DFT results

We ran PET-MAD-S 1.6+D3(BJ) (machine-learned potential) on Sc4GaN5 (I4/mmm) and found that its minimum optical phonon frequency ω$_{min}$ at the Γ point (imaginary modes negative) is 38.58 1/cm.
We ran DFT (LDA) on ZrBeSi (P63/mmc) (-3% biaxial strain in the (11-20) plane, other dimensions held) and found that its minimum optical phonon frequency ω$_{min}$ at the Γ point (imaginary modes negative) is 203.7 1/cm.
We ran DFT (LDA) on Ti4VN5 (R-3m) and found that its density of states within about 0.2 eV of the Fermi energy is 0.464 states/eV per atom.
When rhombohedral Ca$_3$BN$_2$Br$_3$ (R32) (+3% biaxial strain in the (0001) plane, other dimensions held) is calculated with DFT-PBEsol (remark: doubtful), the hole effective mass m$_h$* harmonically averaged over directions is 3.559 m₀.